Relaxed structures from a DFT study of the reaction WBr5* → WBr4* + Br* on Si-terminated tetragonal WSi2(112) precovered with 4.8 CH3 per nm²

They can include metastable forms and reference structures, such as a clean host or a free molecule. Learned potentials proposed many of the starting structures, and made any amorphous part.

A slab (C6H18Si60W24), relaxed in rev-vdW-DF2 with the first 48 atoms held:
108
Lattice="12.8777 0 0 -3.2607 9.6582 0 0 0 25" pbc="T T F"
Si 3.079 3.092 6
Si 9.518 3.092 6
Si -0.154 6.311 6
Si 6.285 6.311 6
Si 3.051 9.531 6
Si 9.49 9.531 6
Si 5.51 2.3 6.67
Si 11.949 2.3 6.67
Si 2.276 5.519 6.67
Si 8.715 5.519 6.67
Si -0.957 8.739 6.67
Si 5.482 8.739 6.67
W 1.479 1.485 7.322
W 7.918 1.485 7.322
W 4.685 4.705 7.322
W 11.124 4.705 7.322
W 1.451 7.924 7.322
W 7.89 7.924 7.322
Si 3.887 0.671 7.973
Si 10.326 0.671 7.973
Si 0.654 3.89 7.973
Si 7.093 3.89 7.973
Si 3.86 7.109 7.973
Si 10.299 7.109 7.973
Si 3.085 3.098 8.643
Si 9.524 3.098 8.643
Si -0.148 6.317 8.643
Si 6.29 6.317 8.643
Si 3.057 9.537 8.643
Si 9.496 9.537 8.643
W 5.493 2.283 9.294
W 11.932 2.283 9.294
W 2.26 5.503 9.294
W 8.699 5.503 9.294
W -0.973 8.722 9.294
W 5.465 8.722 9.294
Si 1.462 1.468 9.946
Si 7.901 1.468 9.946
Si 4.668 4.688 9.946
Si 11.107 4.688 9.946
Si 1.435 7.907 9.946
Si 7.874 7.907 9.946
Si 3.893 0.676 10.616
Si 10.332 0.676 10.616
Si 0.66 3.896 10.616
Si 7.099 3.896 10.616
Si 3.866 7.115 10.616
Si 10.304 7.115 10.616
W 3.068 3.102 11.287
W 9.531 3.099 11.274
W -0.153 6.304 11.268
W 6.284 6.318 11.262
W 3.057 9.526 11.263
W 9.487 9.547 11.267
Si 5.511 2.318 11.884
Si 11.934 2.301 11.895
Si 2.321 5.443 11.878
Si 8.721 5.52 11.894
Si -0.98 8.711 11.916
Si 5.474 8.727 11.872
Si 1.393 8.056 12.544
Si 11.13 4.726 12.693
Si 7.882 7.893 12.75
Si 1.436 1.466 12.763
Si 7.889 1.476 12.773
Si 4.652 4.689 12.862
W 3.898 0.705 13.118
W 7.119 3.908 13.128
W 10.334 0.674 13.17
W 0.602 3.906 13.235
W 10.325 7.124 13.174
W 3.883 7.158 13.176
Si 3.198 2.982 13.893
Si 9.462 3.116 13.868
Si 6.264 6.268 13.854
Si 2.979 9.541 13.874
Si 9.439 9.51 13.861
Si 1.637 6.25 14.037
Si 5.49 8.794 14.341
Si 5.636 2.285 14.516
Si 11.777 2.392 14.53
Si 8.652 5.676 14.54
Si -1.039 8.95 14.519
Si -0.672 6.011 14.58
H 0.981 3.792 15.258
C 2.09 3.516 15.355
H 2.551 4.37 15.877
H 2.038 2.635 16.016
C 11.806 2.163 16.435
C 5.622 2.298 16.421
C 8.468 5.645 16.438
C -1.069 9.1 16.424
C -0.799 5.647 16.451
H -1.446 4.775 16.615
H 2.168 0.51 16.687
H 11.915 1.093 16.663
H 7.598 5.041 16.733
H 4.953 1.527 16.831
H 6.644 2.124 16.795
H 5.296 3.288 16.78
H 8.325 6.678 16.795
H -0.146 8.675 16.849
H 10.847 2.499 16.858
H -0.261 2.714 16.933
H 9.366 5.239 16.925
H 0.19 5.424 16.882
H -1.941 8.606 16.878
H -1.23 6.496 16.997
